Compound & System & Theory & Remark & Result \\
\hline
polar Pca2₁ phase of HfO$_{2}$ with 6.25 cat.% Mg and 12.5 cat.% Ta & cell relaxed to zero stress, single Hf$_{26}$Ta$_{4}$Mg$_{2}$O$_{64}$ SQS, lowest-energy polarization inversion path found with no imposed uniformity, 32 f.u. & LDA & not checked against measurements; the saddle is unconfirmed & switching barrier 54.7 meV per formula unit \\
polar o-ZrO$_{2}$ with 3.12% of the cations replaced by Be and 1.56% of the O sites left vacant as compensation & (111) film, -2% biaxial strain, Zr$_{31}$BeO$_{63}$ SQS cell, homogeneous polarization switching via Pbcm with O crossing the cation planes & r²SCAN+rVV10 & not checked against measurements & switching barrier 113.4 meV per formula unit; energy of the reversed state relative to the start, with the dopants left in place 8.6 meV per formula unit; spontaneous polarization (half the charge switched along c) 70.8 μC/cm²; spontaneous polarization (normal to the film) 42.4 μC/cm² \\
Hf$_{0.25}$Zr$_{0.75}$O$_{2}$ (Pca2₁) doped with Si at 3.12% of the cation sublattice & cell relaxed to zero stress, single Zr$_{24}$Hf$_{7}$SiO$_{64}$ SQS, lowest-energy polarization inversion path found with no imposed uniformity, 32 f.u. & r2SCAN & not checked against measurements & switching barrier 6.2 meV per formula unit \\
zinc- and hafnium-codoped wurtzite AlN, with 8.33% and 8.33% of cation sites occupied, respectively & (0001) thin film, in-plane biaxial strain +2%, one Al$_{40}$Zn$_{4}$Hf$_{4}$N$_{48}$ quasirandom supercell, homogeneous ferroelectric switching along the path through the planar h-BN-like configuration & r2SCAN & not checked against measurements & switching barrier 236.0 meV per formula unit; energy of the reversed state relative to the start, with the dopants left in place -0.1 meV per formula unit; spontaneous polarization (half the charge switched along c) 115.4 μC/cm² \\
polar orthorhombic (Pca21) Hf0.5Zr0.5O2 with Sr on 3.12% of the cation sites and compensating vacancies on 1.56% of the O sites & (001) film at -2% biaxial strain, one quasi-random Zr16Hf15SrO63 cell, uniform polarization reversal with oxygen crossing the cation planes, through Pbcm & r²SCAN+rVV10 & not checked against measurements & switching barrier 129.4 meV per formula unit; energy of the reversed state relative to the start, with the dopants left in place 0.7 meV per formula unit; spontaneous polarization (half the charge switched along c) 63.6 μC/cm² \\
polar orthorhombic ZrO$_{2}$ (space group Pca2₁) & film orientation (011), biaxial strain -3%, switching mode uniform, path via Pbcm with O through the cation planes & r²SCAN+rVV10 & not checked against measurements & switching barrier 113.0 meV per formula unit; spontaneous polarization (half the charge switched along c) 64.1 μC/cm²; spontaneous polarization (normal to the film) 46.7 μC/cm² \\
wurtzite GaN with Lu on 33.3% of the cation sites & (0001) film at -1% biaxial strain, one quasi-random Ga32Lu16N48 cell, uniform polarization reversal through the layered hexagonal structure & LDA & not checked against measurements & switching barrier 394.3 meV per formula unit; energy of the reversed state relative to the start, with the dopants left in place 1.7 meV per formula unit; spontaneous polarization (half the charge switched along c) 119.1 μC/cm² \\
polar Pca2₁ phase of Hf$_{0.5}$Zr$_{0.5}$O$_{2}$ with 3.12 cat.% Ge and 3.12 cat.% Ce & at zero stress, one Hf$_{15}$Zr$_{15}$GeCeO$_{64}$ SQS realization, spatially uniform switching, roles of polar and spacer layers exchanged & r2SCAN & not checked against measurements; another path to the same state is lower & switching barrier 51.6 meV per formula unit \\
magnesium- and hafnium-codoped wurtzite AlN, with 8.33% and 8.33% of cation sites occupied, respectively & film orientation (0001), -1% biaxial strain, single quasi-random Al$_{40}$Mg$_{4}$Hf$_{4}$N$_{48}$ supercell, lowest unconstrained path located for switching 48 formula units & r2SCAN & not checked against measurements & switching barrier 84.7 meV per formula unit \\
polar o-Hf$_{0.5}$Zr$_{0.5}$O$_{2}$ with 6.25% of the cations replaced by Er and 1.56% of the O sites left vacant as compensation & (001) film, 0% biaxial strain, Hf$_{15}$Zr$_{15}$Er$_{2}$O$_{63}$ SQS cell, homogeneous polarization switching via Pbcm with O crossing the cation planes & r²SCAN+rVV10 & not checked against measurements & switching barrier 150.4 meV per formula unit; energy of the reversed state relative to the start, with the dopants left in place 3.3 meV per formula unit; spontaneous polarization (half the charge switched along c) 66.6 μC/cm² \\
polar o-ZrO$_{2}$ with 12.5% of the cations replaced by Sc and 3.12% of the O sites left vacant as compensation & (001) epitaxial film, biaxial strain of +2%, alloy modelled by one Zr$_{28}$Sc$_{4}$O$_{62}$ SQS, spatially uniform switching where the spacer layers turn polar and the polar layers turn into spacers & HSE06 on r²SCAN+rVV10 geometries & not checked against measurements; the polar phase is strongly distorted & switching barrier 21.9 meV per formula unit \\
wurtzite Zn$_{0.67}$Mg$_{0.33}$O:Zr with 2.08% cation-site substitution and 2.08% of cation sites vacant for charge compensation & cell relaxed to zero stress, single Zn$_{30}$Mg$_{16}$ZrO$_{48}$ SQS, lowest-energy polarization inversion path found with no imposed uniformity, 48 f.u. & HSE06 on r²SCAN+rVV10 geometries & not checked against measurements & switching barrier 38.7 meV per formula unit \\
gallium- and lanthanum-codoped wurtzite AlN, with 8.33% and 8.33% of cation sites occupied, respectively & cell relaxed to zero stress, single Al$_{40}$Ga$_{4}$La$_{4}$N$_{48}$ SQS, lowest-energy polarization inversion path found with no imposed uniformity, 48 f.u. & LDA & not checked against measurements & switching barrier 69.5 meV per formula unit \\
wurtzite GaN with Be on 12.5% of the cation sites and Sn on 12.5% of the cation sites & stress-free, one quasi-random Ga36Be6Sn6N48 cell, lowest unconstrained path found for polarization reversal in 48 formula units & r2SCAN & not checked against measurements & switching barrier 103.6 meV per formula unit \\
polar o-Hf$_{0.75}$Zr$_{0.25}$O$_{2}$ with 12.5% of the cations replaced by Sc and 3.12% of the O sites left vacant as compensation & σ = 0, Hf$_{21}$Zr$_{7}$Sc$_{4}$O$_{62}$ SQS (one configuration), homogeneous P reversal through Pbcm, O anions traversing the metal planes & LDA & not checked against measurements & switching barrier 186.1 meV per formula unit; energy of the reversed state relative to the start, with the dopants left in place 17.0 meV per formula unit; spontaneous polarization (half the charge switched along c) 75.8 μC/cm² \\
Mg-substituted wurtzite GaN, 18.8% on cation sites, with 6.25% of N sites vacant to compensate & no applied stress, one quasirandom Ga$_{39}$Mg$_{9}$N$_{45}$ supercell, single-domain homogeneous reversal by way of the h-BN-type structure & r2SCAN & not checked against measurements; a structure wasn't relaxed in its final electronic state; a structure has almost no gap, so the k-mesh may be too coarse & switching barrier 329.2 meV per formula unit; energy of the reversed state relative to the start, with the dopants left in place 4.8 meV per formula unit \\